Simulation summary

We ran HSE06 on LaNi2PC [Cmcm] (remark: without LO-TO splitting) and found that its highest zone-center phonon frequency is 667 cm⁻¹. We ran PET-MAD-S 1.6 (machine-learned potential) on ordered Mg₀.₅Cd₀.₅S₀.₅Te₀.₅ [#160] and found that its mean lattice thermal conductivity at 300 K is 7.479 W/(m K), its lattice thermal conductivity across the c axis at 300 K is 8.277 W/(m K), its lattice thermal conductivity along the c axis at 300 K is 5.882 W/(m K) and its mean lattice thermal conductivity at 300 K with a single isotope of each element is 7.721 W/(m K). We ran r2SCAN+D3(BJ) on Bi₃S₃O₂ [#139] ((001)-plane biaxial strain: +2.4%) and found that its lowest optical phonon at the zone centre (negative if imaginary) is -65.25 cm⁻¹. When SiP [R-3m] is calculated with rev-vdW-DF2, the lowest optical phonon at the zone centre (negative if imaginary) is 106.8 cm⁻¹, the mean lattice thermal conductivity at 300 K is 64.35 W/(m K), the lattice thermal conductivity across the c axis at 300 K is 93.84 W/(m K), the lattice thermal conductivity along the c axis at 300 K is 5.374 W/(m K) and the mean lattice thermal conductivity at 300 K with a single isotope of each element is 66.01 W/(m K). We ran B3LYP on half-Heusler LaPdBi and found that its calculated smallest direct gap is 1.189 eV. We ran r2SCAN+D3(BJ) on ordered As₂Te₂Se₀.₅S₀.₅ [#10] and found that its mean distance from the As site to its 6 nearest neighbours is 2.782 Å. When Nb₅In [#123] is calculated with r2SCAN+SOC, the density of states within about 0.2 eV of the Fermi level is 0.750 states/eV per atom. When Nb₃VAu₄ [#139] is calculated with r2SCAN, the density of states within about 0.4 eV of the Fermi level is 0.759 states/eV per atom, the spin polarisation near the Fermi level is -6.22 %, the highest zone-centre vibration of the computed cell is 204.7 cm⁻¹ and the largest spin moment on one atom is 1.852 μB.